Relaxed structures from a DFT study of these cases:
- an O vacancy with added H and F near the interface of amorphous HfO2 on amorphous SiO2
- an O vacancy near the interface of amorphous HfO2 on amorphous SiO2

They can include metastable forms and reference structures, such as a clean host or a free molecule. Learned potentials proposed many of the starting structures, and made any amorphous part.

A periodic cell (FHHf40O149Si35, charge +1, net moment 1 μB), relaxed in r2SCAN:
226
Lattice="11 0 0 0 11 0 0 0 24.3671" pbc="T T T"
O 7.039 3.713 0.082
Hf 8.034 7.373 0.108
Si 7.974 2.379 0.176
Hf 3.301 10.778 0.211
O 0.781 8.726 0.518
O 1.188 3.269 0.559
O 7.001 1.274 0.933
Hf 4.327 7.618 0.886
O 9.306 2.808 1.046
Hf 10.6 4.639 1.121
O 6.244 8.029 1.2
O 1.612 0.277 1.256
Hf 10.803 10.381 1.316
O 8.722 5.843 1.442
O 9.034 8.73 1.372
Hf 7.255 10.106 1.458
O 3.968 0.907 1.858
O 3.414 9.286 1.867
O 9.021 0.163 1.951
Hf 2.214 2.114 2.064
O 0.656 5.892 2.267
O 4.174 3.393 2.51
O 3.45 6.722 2.47
Hf 5.653 1.971 2.679
O 0.187 1.466 2.928
O 5.816 10.81 2.909
O 7.378 3.033 2.952
O 0.205 9.152 2.965
Hf 9.252 1.905 3.075
Hf 7.902 4.988 3.149
O 9.819 4.151 3.2
Hf 1.64 7.66 3.194
O 7.55 9.182 3.283
O 1.559 3.508 3.407
Hf 9.336 8.313 3.379
Hf 3.709 10.471 3.489
O 5.98 5.522 3.594
Hf 4.002 5.097 3.656
O 2.554 1.036 3.925
O 8.196 0.624 4.338
Hf 0.395 5.015 4.307
O 8.341 6.692 4.277
O 10.926 7.136 4.388
O 2.744 8.781 4.458
O 5.396 1.708 4.629
O 2.197 6.005 4.591
Hf 6.66 10.154 4.819
Hf 1.121 2.004 4.982
O 10.009 2.354 5.15
O 4.666 10.211 5.216
O 3.875 3.898 5.321
O 9.287 9.127 5.287
O 7.644 4.453 5.41
O 6.148 8.216 5.388
O 4.502 6.304 5.554
Hf 6.562 6.274 5.612
O 0.301 0.188 5.704
O 1.266 3.894 5.823
O 10.185 5.337 6.004
Hf 9.216 0.355 6.054
Hf 4.125 8.384 6.109
Hf 9.844 7.352 6.183
Hf 4.471 2.212 6.322
Hf 9.084 3.66 6.517
O 2.432 1.638 6.624
Hf 2.758 5.161 6.57
O 7.305 10.696 6.657
O 8.056 6.842 7.032
O 8.418 1.869 7.129
O 0.428 8.096 7.171
Hf 0.85 10.142 7.272
O 3.172 7.018 7.438
O 2.776 9.685 7.38
O 4.9 0.613 7.533
O 5.919 2.954 7.585
O 5.128 8.727 7.847
O 9.795 10.341 7.787
O 3.414 3.707 7.969
O 1.228 5.555 8.008
O 0.055 3.06 8.056
O 5.807 5.78 8.103
Hf 6.799 1.047 8.166
O 8.837 4.319 8.434
Hf 1.877 2.224 8.494
O 0.838 0.499 8.753
Hf 1.709 7.45 8.751
Hf 7.739 6.039 8.889
Hf 4.184 10.263 8.964
Hf 5.111 4.031 9.245
Hf 10.823 4.665 9.209
O 9.704 6.509 9.426
Hf 4.91 7.407 9.37
O 6.313 10.539 9.471
O 3.308 1.212 9.577
O 8.48 1.226 9.634
O 0.442 8.975 9.643
O 3.182 8.492 9.681
Hf 10.027 10.875 9.748
O 6.933 7.536 9.949
O 3.804 5.789 9.971
O 5.961 2.232 10.07
O 6.895 4.642 10.2
O 1.416 3.57 10.288
O 1.085 6.299 10.461
Hf 7.958 2.93 10.617
O 8.996 9.284 10.663
Hf 10.427 7.791 10.824
O 9.855 3.737 10.912
Hf 6.914 9.365 10.934
O 3.964 3.632 11.06
O 10.791 0.908 11.254
O 4.255 10.519 11.257
Hf 4.198 1.658 11.409
Hf 2.538 5.043 11.375
O 4.956 8.046 11.614
Hf 0.298 2.652 11.838
F 8.912 6.545 12.058
O 7.268 10.828 12.22
Si 4.192 9.303 12.32
O 2.366 1.739 12.417
H 4.278 6.831 12.432
O 7.847 2.394 12.458
O 0.238 7.763 12.595
O 5.418 1.577 12.95
O 1.196 4.396 12.907
O 3.766 6.14 12.984
O 2.765 8.987 12.995
Si 6.974 1.158 13.079
O 7.283 8.151 13.056
Si 8.336 7.01 13.51
O 5.192 9.702 13.57
Si 1.782 1.451 13.932
O 0.408 2.339 13.889
O 1.369 10.915 14.097
O 7.689 5.726 14.181
Si 0.077 7.422 14.159
O 9.664 4.08 14.266
Si 6.245 8.71 14.251
Si 0.315 4.319 14.407
O 9.473 7.648 14.416
Si 2.062 9.496 14.382
Si 4.458 6.09 14.519
O 7.437 0.937 14.617
O 5.074 4.601 14.65
O 0.451 5.954 14.615
O 5.497 7.331 14.648
O 2.842 1.926 15.02
O 0.959 8.49 14.965
Si 8.448 4.658 15.178
O 7.22 9.411 15.322
O 3.208 9.635 15.486
O 7.241 3.747 15.79
O 3.489 6.3 15.801
Si 7.819 10.893 15.765
O 0.755 3.89 15.911
Si 5.63 3.864 16.014
O 9.399 0.004 16.142
O 4.997 2.405 16.309
O 9.164 5.399 16.411
Si 3.453 1.962 16.524
O 0.459 1.448 16.938
Si 3.452 9.997 17.031
O 7.132 0.244 17.175
Si 0.986 2.983 17.216
O 5.073 4.785 17.246
O 3.199 0.565 17.27
Si 4.163 6.139 17.295
O 5.01 9.826 17.277
Si 10.108 0.69 17.445
O 2.598 3.009 17.414
O 5.226 7.306 17.625
Si 8.958 5.721 17.976
O 2.577 9.028 17.961
Si 6.25 10.316 18.138
O 9.242 1.856 18.196
O 7.589 6.498 18.15
O 3.008 6.379 18.399
O 10.192 6.614 18.485
O 0.245 3.486 18.572
O 6.997 8.966 18.627
O 10.37 10.564 18.581
Si 6.445 7.449 18.677
O 8.783 4.361 18.814
Si 9.746 3.112 19.101
Si 2.641 7.841 19.062
O 5.886 0.192 19.434
O 1.207 7.718 19.728
Si 10.678 7.275 19.873
Si 9.853 10.217 20.085
O 5.985 7.025 20.173
O 3.724 8.312 20.183
O 9.834 8.611 20.239
O 8.365 10.78 20.355
Si 6.94 0.488 20.621
O 9.64 2.815 20.699
O 7.138 2.076 20.751
O 10.502 6.181 21.063
Si 4.762 7.498 21.133
O 10.859 10.919 21.148
Si 8.293 2.816 21.61
O 3.922 6.25 21.714
O 7.768 4.296 21.981
O 6.274 10.937 21.976
O 5.402 8.458 22.289
Si 0.402 0.344 22.601
O 0.965 1.882 22.577
Si 10.672 6.585 22.629
O 1.039 7.516 22.587
O 5.18 4.204 22.697
O 2.567 4.119 22.778
Si 3.859 5.127 22.893
O 1.709 10.298 22.919
O 8.464 2.013 23.027
Si 6.12 9.728 23.002
Si 6.674 4.627 23.141
O 9.422 7.448 23.115
Si 1.947 2.804 23.499
O 6.77 6.166 23.532
Si 1.586 8.695 23.511
O 10.789 5.341 23.669
O 10.418 0.04 23.815
O 3.179 8.639 23.833
O 7.505 9.366 23.763
O 3.082 1.799 24.079
O 3.916 5.925 24.291
O 5.261 10.275 24.285

A periodic cell (FHHf40O149Si35), relaxed in r2SCAN:
226
Lattice="11 0 0 0 11 0 0 0 24.3671" pbc="T T T"
O 7.045 3.645 0.105
Si 8.041 2.342 0.184
Hf 8.045 7.343 0.156
Hf 3.272 10.694 0.268
O 0.811 8.59 0.493
O 1.203 3.271 0.564
O 7.082 1.185 0.878
Hf 4.344 7.549 0.948
O 9.35 2.784 1.075
Hf 10.61 4.637 1.134
O 1.541 0.216 1.318
O 8.731 5.71 1.311
O 6.258 8.02 1.284
Hf 10.793 10.193 1.254
O 9.059 8.653 1.452
Hf 7.332 10.062 1.518
O 3.957 0.816 1.874
O 3.42 9.23 1.89
O 9.136 0.143 1.985
Hf 2.243 2.108 2.066
O 0.583 5.93 2.324
O 4.187 3.273 2.401
O 3.402 6.666 2.491
Hf 5.678 1.887 2.62
O 7.416 2.896 2.905
O 5.86 10.769 2.887
O 0.293 1.705 3.014
Hf 7.823 4.885 2.992
O 0.226 9.089 2.995
Hf 9.315 1.892 3.111
O 9.808 4.151 3.21
Hf 1.65 7.615 3.282
O 1.812 3.68 3.376
O 5.869 5.38 3.419
O 7.659 9.233 3.371
Hf 3.697 10.445 3.519
Hf 3.832 4.915 3.583
Hf 9.395 8.265 3.567
O 2.597 1.058 3.951
O 8.225 6.621 4.004
O 8.268 0.597 4.394
Hf 0.337 5.054 4.355
O 2.741 8.795 4.501
O 5.436 1.676 4.581
O 2.191 6.008 4.638
O 10.938 7.112 4.557
Hf 6.686 10.184 4.846
Hf 1.14 2.054 4.986
O 9.995 2.387 5.194
O 7.553 4.397 5.236
O 4.693 10.222 5.204
O 3.899 3.889 5.326
Hf 6.552 6.292 5.339
O 6.145 8.248 5.324
O 9.296 8.952 5.492
O 0.297 0.218 5.595
O 4.536 6.299 5.61
O 1.255 3.923 5.813
O 10.093 5.309 6.037
Hf 9.252 0.376 6.135
Hf 4.162 8.376 6.147
Hf 4.477 2.167 6.26
Hf 8.922 3.664 6.443
O 2.452 1.643 6.598
Hf 2.775 5.2 6.605
Hf 9.862 7.271 6.591
O 7.365 10.623 6.716
O 7.829 6.636 6.934
Hf 0.993 10.119 7.081
O 8.397 1.849 7.185
O 0.627 8.131 7.22
O 2.93 9.815 7.184
O 4.934 0.572 7.479
O 5.96 2.85 7.529
O 3.145 7.045 7.503
O 9.97 10.323 7.755
O 3.412 3.704 7.937
O 5.11 8.708 7.905
O 0.052 2.955 8.045
O 1.216 5.502 8.02
Hf 6.805 0.921 8.222
O 8.837 4.32 8.354
O 5.591 5.708 8.409
Hf 1.864 2.232 8.498
O 1.111 0.312 8.697
O 9.748 6.819 8.696
Hf 7.666 5.986 8.901
Hf 4 10.407 8.893
Hf 1.651 7.345 8.957
Hf 5.156 3.826 9.172
Hf 10.748 4.582 9.155
Hf 4.781 7.391 9.356
O 3.435 1.367 9.503
O 6.039 10.419 9.543
O 3.093 8.687 9.587
O 8.459 0.959 9.652
Hf 10.222 10.629 9.738
O 6.863 7.552 9.847
O 0.371 8.799 9.881
O 3.239 6.174 10.033
O 5.98 2.071 10.059
O 6.923 4.401 10.073
O 1.403 3.491 10.267
O 0.689 6.108 10.529
Hf 7.992 2.734 10.598
O 8.962 9.2 10.585
F 8.91 5.79 10.665
O 9.86 3.466 10.775
Hf 10.103 7.481 10.814
O 4.02 3.753 10.945
Hf 6.989 9.364 10.951
O 10.941 0.776 11.128
O 5.036 8.363 11.297
O 3.888 10.672 11.318
Hf 4.21 1.731 11.412
Hf 2.468 5.022 11.441
Hf 0.292 2.528 11.843
O 7.213 10.906 12.137
Si 4.158 9.371 12.217
O 2.396 1.941 12.364
H 1.29 8.245 12.374
O 7.863 2.398 12.489
O 0.368 7.95 12.545
O 0.946 4.332 12.94
O 7.254 8.288 12.941
O 5.404 1.64 12.963
O 3.344 5.935 12.993
O 2.855 8.759 13.009
Si 6.951 1.183 13.078
Si 8.564 7.253 13.203
O 5.15 9.736 13.471
O 0.32 1.887 13.763
Si 1.864 1.485 13.865
O 7.833 6.03 14.054
Si 6.152 8.645 14.133
O 2.056 10.92 14.082
O 9.599 4.16 14.238
Si 0.032 7.688 14.188
Si 4.237 6.061 14.32
O 5.332 7.281 14.339
Si 0.18 4.577 14.382
O 9.483 8.051 14.366
Si 2.373 9.415 14.45
O 4.959 4.621 14.543
O 7.397 0.865 14.593
O 0.344 6.181 14.582
O 2.787 2.26 14.913
O 1.036 8.675 14.944
Si 8.379 4.876 15.054
O 7.01 9.334 15.325
O 7.17 3.941 15.636
O 3.447 9.324 15.641
O 3.411 6.361 15.705
O 0.68 3.933 15.778
Si 7.623 10.807 15.766
Si 5.563 3.982 15.91
O 4.941 2.523 16.287
O 9.17 10.898 16.271
Si 3.391 2.069 16.398
O 9.105 5.516 16.352
O 0.27 1.478 16.82
O 3.11 0.567 16.899
O 6.771 0.261 17.055
Si 0.86 2.996 17.082
Si 4.165 6.289 17.147
Si 3.356 10 17.116
O 5.043 4.915 17.152
Si 9.987 0.68 17.443
O 2.46 2.973 17.372
O 5.273 7.447 17.392
Si 8.878 5.749 17.924
O 4.706 9.898 17.92
O 2.314 9.147 18.009
O 9.127 1.823 18.24
O 7.549 6.571 18.152
O 3.069 6.549 18.31
Si 6.16 10.41 18.26
O 0.114 3.529 18.423
O 10.131 6.579 18.49
Si 6.393 7.558 18.561
O 7 9.063 18.586
O 10.391 10.6 18.584
O 8.655 4.358 18.711
Si 9.654 3.145 19.034
Si 2.554 7.914 19.054
O 6.03 0.341 19.544
O 1.161 7.593 19.727
Si 10.617 7.235 19.873
O 5.83 7.112 20.016
Si 9.921 10.22 20.092
O 3.576 8.369 20.241
O 9.832 8.613 20.22
O 8.479 10.842 20.453
Si 7.069 0.565 20.736
O 9.68 2.943 20.655
O 7.223 2.156 20.855
O 10.415 6.162 21.076
Si 4.697 7.552 21.091
O 10.996 10.863 21.122
Si 8.398 2.913 21.654
O 3.952 6.265 21.734
O 7.847 4.372 22.07
O 6.401 10.985 22.072
O 5.435 8.508 22.197
O 1.038 7.48 22.53
Si 0.458 0.279 22.606
O 0.997 1.825 22.609
Si 10.662 6.558 22.634
O 5.221 4.199 22.685
O 2.618 4.065 22.776
Si 3.889 5.111 22.892
O 8.62 2.077 23.043
Si 6.133 9.728 23.017
O 1.761 10.231 22.958
Si 6.693 4.621 23.196
O 9.428 7.426 23.157
Si 1.967 2.774 23.524
Si 1.633 8.6 23.494
O 6.723 6.153 23.628
O 10.835 5.319 23.665
O 7.492 9.323 23.818
O 10.427 10.919 23.765
O 3.212 8.531 23.851
O 3.062 1.755 24.159
O 5.208 10.25 24.25
O 3.928 5.867 24.314

A periodic cell (FHHf40O149Si35, charge -2), relaxed in r2SCAN:
226
Lattice="11 0 0 0 11 0 0 0 24.3671" pbc="T T T"
O 7.03 3.665 0.06
Si 8.001 2.35 0.173
Hf 8.041 7.348 0.19
Hf 3.317 10.748 0.231
O 1.216 3.259 0.558
O 0.778 8.709 0.564
O 7.033 1.216 0.872
Hf 4.314 7.58 0.941
O 9.311 2.778 1.069
Hf 10.582 4.606 1.148
O 1.622 0.246 1.262
O 6.232 8.004 1.254
O 8.71 5.731 1.386
Hf 10.81 10.363 1.404
O 9.019 8.664 1.473
Hf 7.269 10.074 1.52
O 3.96 0.88 1.865
O 3.472 9.282 1.864
O 9.013 0.131 1.991
Hf 2.201 2.09 2.087
O 0.595 5.873 2.303
O 4.109 3.339 2.507
O 3.388 6.694 2.485
Hf 5.619 1.936 2.714
O 0.165 1.408 2.89
O 7.362 2.948 2.927
O 5.82 10.802 2.925
O 0.189 9.112 3.031
Hf 9.242 1.871 3.128
Hf 7.851 4.921 3.113
O 9.784 4.112 3.206
Hf 1.586 7.595 3.287
O 1.514 3.48 3.41
O 7.553 9.185 3.356
O 5.908 5.433 3.513
Hf 3.694 10.445 3.514
Hf 9.326 8.279 3.556
Hf 3.935 5.038 3.679
O 2.529 1.011 3.922
O 8.232 6.63 4.151
O 8.188 0.587 4.386
Hf 0.326 4.983 4.367
O 10.897 7.082 4.5
O 2.731 8.774 4.459
O 5.359 1.702 4.645
O 2.157 5.968 4.61
Hf 6.636 10.133 4.88
Hf 1.118 2 5.013
O 9.999 2.352 5.157
O 4.648 10.211 5.228
O 3.849 3.856 5.318
O 7.587 4.392 5.35
O 6.087 8.197 5.36
O 9.259 9.029 5.432
Hf 6.534 6.247 5.542
O 0.269 0.168 5.608
O 4.474 6.268 5.552
O 1.252 3.889 5.833
O 10.098 5.263 6.022
Hf 9.204 0.278 6.112
Hf 4.104 8.367 6.164
Hf 4.449 2.194 6.387
Hf 8.985 3.591 6.538
Hf 9.886 7.241 6.506
O 2.399 1.616 6.616
Hf 2.75 5.16 6.625
O 7.302 10.599 6.728
O 7.906 6.796 6.947
O 8.373 1.785 7.146
O 0.63 8.142 7.093
Hf 0.94 10.149 7.152
O 2.872 9.779 7.29
O 4.902 0.555 7.546
O 3.121 7.031 7.463
O 5.936 2.875 7.603
O 9.901 10.289 7.751
O 3.426 3.647 7.919
O 5.097 8.705 7.889
O 10.997 3.048 8.024
O 1.278 5.468 8.038
O 5.768 5.739 8.138
Hf 6.782 0.935 8.281
O 8.759 4.235 8.438
Hf 1.809 2.256 8.537
O 9.92 6.634 8.508
O 0.957 0.428 8.693
Hf 7.775 6.048 8.872
Hf 1.571 7.412 8.865
Hf 4.042 10.325 8.968
Hf 10.743 4.667 9.198
Hf 5.115 3.989 9.258
Hf 4.858 7.334 9.339
O 3.344 1.263 9.505
O 8.436 1.079 9.646
O 3.138 8.496 9.631
O 6.079 10.396 9.609
O 0.384 8.877 9.712
Hf 10.174 10.655 9.746
O 6.889 7.55 9.808
O 3.712 5.772 9.924
O 5.95 2.145 10.055
O 6.859 4.56 10.144
O 1.401 3.5 10.265
F 9.052 5.866 10.549
O 0.938 6.172 10.504
O 8.994 9.207 10.529
Hf 7.981 2.864 10.566
O 9.874 3.522 10.816
O 3.994 3.622 11.034
Hf 7.079 9.274 11.046
Hf 10.275 7.544 11.136
O 10.879 0.804 11.151
O 5.077 8.284 11.313
O 3.877 10.56 11.285
Hf 4.215 1.642 11.384
Hf 2.54 5.02 11.429
Hf 0.293 2.535 11.867
O 7.326 10.891 12.138
Si 4.175 9.284 12.23
O 2.385 1.843 12.335
O 7.844 2.431 12.449
H 10.13 6.2 12.512
O 0.328 8.239 12.622
O 5.425 1.556 12.93
Si 6.992 1.174 13.039
O 1.062 4.299 12.959
O 3.425 5.938 12.965
O 7.248 8.311 13.037
Si 8.593 7.247 13.138
O 2.938 8.668 13.075
O 5.186 9.746 13.449
Si 1.865 1.418 13.84
O 0.33 1.862 13.773
O 7.837 5.957 13.904
Si 0.054 7.714 14.136
O 2.047 10.863 14.077
Si 6.149 8.675 14.187
O 9.684 4.186 14.266
Si 4.272 6.074 14.319
Si 0.264 4.645 14.369
O 5.354 7.296 14.415
O 9.469 7.902 14.418
Si 2.339 9.342 14.432
O 4.994 4.63 14.536
O 7.433 0.891 14.577
O 0.505 6.222 14.586
O 2.803 2.207 14.881
Si 8.41 4.904 14.986
O 1.019 8.662 15.037
O 6.978 9.386 15.392
O 7.218 3.946 15.604
O 3.443 9.309 15.626
O 3.443 6.333 15.717
O 0.726 3.959 15.779
Si 7.63 10.853 15.771
Si 5.612 3.981 15.885
O 4.971 2.524 16.248
O 9.053 5.615 16.306
O 9.178 10.911 16.291
Si 3.422 2.058 16.357
O 0.299 1.484 16.816
O 3.156 0.57 16.909
O 6.793 0.326 17.073
Si 0.901 3.004 17.058
O 5.098 4.899 17.149
Si 4.222 6.279 17.141
Si 3.369 9.992 17.081
O 2.503 2.968 17.343
Si 10.018 0.69 17.442
O 5.354 7.415 17.388
Si 8.922 5.779 17.891
O 4.738 9.864 17.86
O 2.333 9.167 18.015
O 9.156 1.83 18.239
Si 6.163 10.426 18.234
O 3.138 6.572 18.316
O 7.638 6.614 18.276
O 0.167 3.515 18.425
O 10.208 6.555 18.477
O 8.707 4.364 18.64
Si 6.438 7.582 18.579
O 7.025 9.094 18.575
O 10.43 10.629 18.607
Si 9.691 3.157 19.012
Si 2.588 7.932 19.045
O 5.989 0.325 19.543
O 1.211 7.581 19.743
Si 10.662 7.23 19.865
O 5.847 7.159 20.031
Si 9.919 10.224 20.095
O 3.598 8.415 20.235
O 9.872 8.613 20.193
O 8.449 10.81 20.411
O 9.674 2.966 20.638
Si 7.054 0.552 20.713
O 7.227 2.141 20.818
O 10.448 6.18 21.088
Si 4.699 7.584 21.091
O 10.917 10.881 21.191
Si 8.386 2.916 21.629
O 3.935 6.294 21.707
O 7.819 4.375 22.017
O 6.402 10.985 22.063
O 5.419 8.522 22.22
O 0.973 1.861 22.604
O 1.008 7.513 22.614
Si 0.42 0.318 22.66
O 5.205 4.234 22.653
Si 10.646 6.57 22.659
O 2.599 4.1 22.76
Si 3.873 5.144 22.871
O 8.593 2.09 23.025
Si 6.156 9.731 23.022
O 1.726 10.27 22.964
Si 6.685 4.643 23.163
O 9.399 7.426 23.158
Si 1.977 2.789 23.507
O 6.74 6.169 23.597
Si 1.582 8.666 23.559
O 10.793 5.316 23.679
O 7.51 9.322 23.811
O 10.431 0.008 23.867
O 3.178 8.583 23.857
O 3.109 1.768 24.055
O 3.91 5.903 24.286
O 5.258 10.258 24.273

A periodic cell (FHHf40O149Si35, charge -2), relaxed in r2SCAN:
226
Lattice="11 0 0 0 11 0 0 0 24.3671" pbc="T T T"
O 7.036 3.684 0.057
Si 8.002 2.373 0.188
Hf 8.039 7.351 0.217
Hf 3.329 10.782 0.23
O 1.212 3.288 0.564
O 0.821 8.755 0.626
O 7.028 1.253 0.897
Hf 4.318 7.608 0.927
O 9.306 2.799 1.091
Hf 10.563 4.618 1.191
O 6.233 8.014 1.237
O 1.649 0.296 1.27
O 8.692 5.784 1.488
O 9.027 8.697 1.465
Hf 7.274 10.095 1.514
Hf 10.827 10.436 1.454
O 3.994 0.92 1.859
O 3.5 9.326 1.855
O 8.996 0.154 2.009
Hf 2.237 2.138 2.079
O 0.596 5.902 2.312
O 4.124 3.392 2.513
O 3.405 6.73 2.479
Hf 5.638 1.976 2.714
O 0.138 1.382 2.895
O 5.848 10.824 2.937
O 7.369 3.001 2.983
O 0.18 9.154 3.051
Hf 9.219 1.893 3.155
O 9.798 4.123 3.245
Hf 7.87 4.981 3.269
Hf 1.583 7.635 3.261
O 7.527 9.139 3.331
O 1.476 3.485 3.392
Hf 9.323 8.285 3.529
Hf 3.726 10.487 3.501
O 5.941 5.476 3.635
Hf 3.976 5.101 3.696
O 2.529 1.036 3.904
O 8.33 6.654 4.316
O 8.174 0.583 4.397
Hf 0.344 5.017 4.372
O 2.734 8.809 4.43
O 10.916 7.126 4.494
O 5.319 1.729 4.626
O 2.166 6.003 4.599
Hf 6.665 10.07 4.887
Hf 1.104 2.004 4.989
O 9.983 2.347 5.179
O 4.683 10.191 5.206
O 3.841 3.89 5.309
O 6.107 8.147 5.425
O 9.245 9.068 5.401
O 7.64 4.432 5.473
O 0.252 0.183 5.621
O 4.436 6.291 5.582
O 1.262 3.897 5.809
Hf 6.515 6.202 5.809
Hf 9.186 0.327 6.126
O 10.147 5.313 6.057
Hf 4.081 8.378 6.12
Hf 4.441 2.234 6.368
Hf 9.865 7.289 6.434
O 2.397 1.64 6.593
Hf 9.094 3.617 6.645
Hf 2.748 5.176 6.622
O 7.295 10.627 6.727
O 7.995 6.882 7.068
O 0.571 8.135 7.094
O 8.377 1.827 7.193
Hf 0.871 10.158 7.17
O 2.801 9.78 7.26
O 4.868 0.584 7.502
O 3.162 7.036 7.514
O 5.934 2.896 7.584
O 5.046 8.803 7.82
O 9.854 10.285 7.762
O 3.435 3.674 7.914
O -0.001 3.07 7.96
O 1.262 5.494 8.012
O 5.835 5.764 7.99
Hf 6.745 0.958 8.247
Hf 1.807 2.264 8.488
O 8.818 4.314 8.514
O 0.904 0.465 8.688
O 9.951 6.63 8.807
Hf 1.572 7.45 8.841
Hf 3.984 10.356 8.916
Hf 7.849 6.144 9.011
Hf 5.149 4.032 9.248
Hf 4.817 7.37 9.225
Hf 10.823 4.649 9.265
O 3.317 1.277 9.486
O 6.777 7.741 9.574
O 3.131 8.53 9.619
O 5.997 10.468 9.58
O 8.38 0.982 9.659
O 0.34 8.89 9.7
Hf 10.128 10.644 9.785
O 3.886 5.722 9.922
O 5.957 2.176 10.024
O 1.429 3.506 10.248
O 6.906 4.617 10.157
Hf 7.971 2.827 10.543
O 1.202 6.26 10.459
O 9.917 3.13 10.625
O 8.968 9.181 10.635
H 8.409 6.761 10.721
Hf 10.189 7.455 10.946
Hf 6.993 9.326 10.949
O 4.015 3.6 11.016
F 10.06 5.391 11.141
O 10.964 0.629 11.235
O 5.076 8.278 11.265
O 3.869 10.56 11.267
Hf 4.234 1.632 11.357
Hf 2.594 5.033 11.414
Hf 0.348 2.424 11.826
O 7.279 10.895 12.11
Si 4.17 9.27 12.186
O 2.417 1.805 12.335
O 7.825 2.436 12.429
O 0.34 7.877 12.527
O 5.413 1.559 12.933
O 1.039 4.251 12.918
O 7.29 8.254 12.926
Si 6.98 1.175 13.025
O 3.455 5.91 12.976
O 2.938 8.66 13.033
Si 8.597 7.197 13.195
O 5.209 9.707 13.396
Si 1.89 1.393 13.844
O 0.355 1.842 13.768
O 7.836 5.96 14.036
Si 0.058 7.63 14.085
Si 6.197 8.639 14.1
O 2.055 10.838 14.095
O 9.651 4.124 14.246
Si 0.246 4.541 14.342
Si 4.313 6.05 14.319
O 5.392 7.276 14.372
O 9.49 7.93 14.413
Si 2.356 9.309 14.404
O 7.463 0.88 14.548
O 5.034 4.61 14.557
O 0.403 6.125 14.564
O 2.825 2.19 14.879
O 1.033 8.595 14.946
Si 8.428 4.849 15.047
O 7.036 9.351 15.296
O 3.442 9.267 15.614
O 7.231 3.902 15.666
O 3.477 6.323 15.709
Si 7.648 10.82 15.726
O 0.719 3.886 15.761
Si 5.621 3.953 15.917
O 4.974 2.499 16.272
O 9.18 10.882 16.293
Si 3.426 2.03 16.362
O 9.127 5.516 16.359
O 0.298 1.441 16.828
O 3.157 0.535 16.892
O 6.771 0.271 17.007
Si 0.895 2.961 17.061
Si 4.231 6.26 17.146
Si 3.37 9.958 17.066
O 5.092 4.873 17.172
O 2.496 2.93 17.348
O 5.365 7.394 17.387
Si 10.01 0.659 17.452
Si 8.945 5.742 17.931
O 4.735 9.836 17.858
O 2.329 9.14 18.002
O 9.147 1.808 18.24
O 7.651 6.593 18.241
Si 6.167 10.401 18.202
O 3.139 6.556 18.311
O 0.157 3.486 18.42
O 10.217 6.534 18.525
Si 6.456 7.562 18.569
O 7.038 9.077 18.552
O 10.425 10.61 18.624
O 8.706 4.346 18.706
Si 9.689 3.124 19.03
Si 2.599 7.917 19.045
O 6.019 0.329 19.494
O 1.232 7.568 19.767
Si 10.682 7.22 19.903
O 5.876 7.154 20.03
Si 9.924 10.215 20.119
O 3.625 8.411 20.214
O 9.895 8.605 20.225
O 8.448 10.786 20.421
Si 7.054 0.539 20.694
O 9.687 2.919 20.654
O 7.233 2.126 20.821
O 10.47 6.179 21.132
Si 4.718 7.581 21.083
O 10.909 10.892 21.215
Si 8.389 2.898 21.639
O 3.941 6.296 21.691
O 7.824 4.363 22.007
O 6.377 10.969 22.029
O 5.426 8.511 22.226
O 0.972 1.88 22.614
Si 0.416 0.338 22.682
O 5.209 4.247 22.651
Si 10.638 6.59 22.7
O 0.998 7.533 22.669
O 2.594 4.125 22.76
Si 3.878 5.158 22.866
O 8.591 2.086 23.043
Si 6.159 9.732 23.017
O 1.723 10.294 22.984
Si 6.695 4.651 23.153
O 9.39 7.454 23.175
Si 1.971 2.819 23.513
O 6.767 6.177 23.581
Si 1.583 8.695 23.597
O 10.757 5.337 23.726
O 7.512 9.339 23.811
O 10.438 0.034 23.9
O 3.185 8.614 23.853
O 3.115 1.811 24.066
O 3.921 5.929 24.275
O 5.266 10.282 24.262
